Simulation summary

Calculations on CoPtB in Ima2, No. 46 with MACE-MPA-0 (machine-learned potential) yield a bulk modulus of 256 GPa.